compound	space group	case	theory	remark	result
polar o-ZrO$_2$ co-doped on the cation sublattice with La (6.25%) and Ta (6.25%)	-	single-domain (001) epitaxial film at 0% in-plane biaxial strain, single Zr$_{28}$La$_2$Ta$_2$O$_{64}$ SQS, 1 ∥ long axis, 3 ∥ polarization defined relative to the fluorite phase	r2SCAN+rVV10	not checked against measurements	piezoelectric charge constant d$_{33}$,f of a clamped film, perpendicular to the film plane -5.48 pm/V
4H-silicon carbide	-	Sb at the C position (SbC), 4H, 1×10²⁰ cm⁻³ neutral defects on hexagonal carbon sites, each with 1 unpaired electron	PBEsol (partly with r2SCAN force constants) + T-matrix and Boltzmann transport	the same calculation in r2SCAN missed its lab check; leaves out scattering by the defect's spin or reorientation; from a small supercell, whose images affect the defect strongly; sensitive to a small gap between the defect's levels	average rate of phonon scattering by defects at 2 THz 90 ns⁻¹; average rate of phonon scattering by defects at 3 THz 93 ns⁻¹; average rate of phonon scattering by defects at 4 THz 290 ns⁻¹; average rate of phonon scattering by defects at 6 THz 49 ns⁻¹; average rate of phonon scattering by defects at 8 THz 110 ns⁻¹; average rate of phonon scattering by defects at 12 THz 120 ns⁻¹
amorphous indium gallium zinc oxide with an atomic ratio of In:Ga:Zn = 4:1:1	-	O atom (neighbours In at 2.03 Å (which has 5 O), In at 2.09 Å (5 O), In at 2.19 Å (6 O); 2.68 Å from the defect) at an O vacancy (charge +2; the missing O was bonded to 3 In and 1 Ga; nearest metals Ga at 2.1 Å, In at 2.5 Å, In at 2.5 Å, In at 2.6 Å and Zn at 2.8 Å), 1 eV broadening, energies calibrated against the measured ZnO peak	r2SCAN with a full core hole	not checked against measurements; a learned potential made the glass	X-ray absorption cross-section σ at O K-edge peak 1 of 3 0.71 Mb; cross section at the 2nd of 3 maxima in the O K-edge NEXAFS 0.79 Mb; oxygen K-edge X-ray absorption cross section at peak 3 of 3 0.87 Mb
aqueous cleavage of the Ge-O bond of Ge(OH)3-OH by H2O2 (keeping its O-O bond)	-	associative attack at 1 molar etchant, with 3 more water molecules included explicitly	r2SCAN-D4/SMD//B3LYP-D4	this method missed its lab check; in ωB97M-V/SMD it lies below a neighboring minimum, so is no barrier from that side	Gibbs free energy change from the isolated reactants to the second transition state (hydrogen transfer) at 25 °C 28.2 kJ mol⁻¹
reaction Cu(hfac)2* → Cu(hfac)* + hfac* on Al-terminated θ-CuAl2(001) precovered with 15.9 Al per nm²	-	1.83 nm² cell, hfac: hexafluoroacetylacetonate	harmonic transition-state theory on optB88-vdW//rev-vdW-DF2	the same calculation in rev-vdW-DF2 missed its lab check on clean surfaces' barriers; may be too fast, as any rise to the separated fragments isn't counted	log10 γ at 300 °C, γ = reaction probability per gas-surface collision 0.0
initially clean m-HfO$_2$(001) with 8.5 HCl/nm² adsorbed (rearranged structure)	-	1.05 nm² supercell	r2SCAN+rVV10	a rebuilt layer, which a real surface needn't reach	mean atoms-in-molecules (AIM) charge by Bader partitioning for added Cl with Hf coordination number 1 -0.69 e; mean Cl-Hf bond length for added Cl bonded to 1 Hf 2.523 Å
free-standing (100) slab of tetragonal (P42/nmc) Hf$_{0.5}$Zr$_{0.5}$O$_2$ with 8 cation layers	-	3.6 × 3.6 × 5.2 Å cell setting, Hf/Zr ordered in alternate layers, 3 O removed per 37 Å² of each surface and 2 F added per atom removed	LDA on r2SCAN+rVV10 geometries	not checked against measurements; it may have no barrier to the lower form; rough, as the bare film leaves this phase; only metastable	E$_{sub}$ per substitution of 2 F for one O on the pristine slab, using HF and producing H$_2$O (negative when energetically favoured) -1.777 eV
a-SiO$_2$ surface, OH coverage 4.1 nm⁻²	-	reaction O-H* + O-AlMeCl* → (O)2AlCl* + CH4 (later ligand exchange; following O-H* + AlMe2Cl → O-AlMeCl* + CH4; the grafted Al is bonded to one O and one OH of the surface), 1.45 nm² supercell	r2SCAN+rVV10	one patch of a glass that a learned potential made	transition-state interatomic distance of the H–C bond made in the reaction 1.52 Å; transition-state interatomic distance of the O–H bond broken in the reaction 1.18 Å; transition-state interatomic distance of the Al–C bond broken in the reaction 2.04 Å; lower limit of the transition-state imaginary frequency 1081 cm⁻¹
intermediate in the aqueous cleavage of the Si-Cl bond of SiH3-Cl by HF	-	3 further explicit waters, etchant at 1 mol/L, associative path; at this point: adduct	B3LYP-D4/C-PCM	-	distance between the central Si and the leaving Cl 2.438 Å; d(Si–F) of the new bond 1.780 Å; angle θ between the newly formed bond and the bond to the leaving group (LG) 180 degrees
charge-compensated La/Si co-doped polar orthorhombic HfO$_2$ (Pca2_1) with La on 6.25% and Si on 3.12% of cation sites and vacancies on 1.56% of O sites	-	zero external stress, random alloy modelled by one Hf$_{29}$La$_2$SiO$_{63}$ SQS	r2SCAN+rVV10	a more distorted form of the stress-free polar phase is lower	mean Bader net atomic charge on lanthanum 2.15 e; mean Bader net atomic charge on hafnium 2.73 e; mean Bader net atomic charge on silicon 3.27 e; mean Bader net atomic charge on oxygen -1.38 e
amorphous Ga-Zn-O with Ga:Zn = 5:1	-	Ga atom (neighbours O at 1.82, 1.84, 1.85 and 1.85 Å; nearest metal Ga at 3.07 Å), quenched structure 1, no defects	r²SCAN	not checked against measurements; a learned potential made the glass	initial-state contribution to the Ga 1s binding energy shift from the average over Ga atoms in the defect-free film 0.21 eV
nickel monoaluminide	Pm-3m	freestanding 1.29-nm-thick (100)-oriented thin film, 9-layer slab, Al-terminated on both sides	r²SCAN	not checked against measurements	formation energy per atom relative to the bulk compound at 0 K (chemical potential of excess atoms taken from aluminum metal) 0.168 eV per atom; 0 K surface excess energy per nominal area with a metallic Al reservoir for off-stoichiometric atoms 1.48 J/m2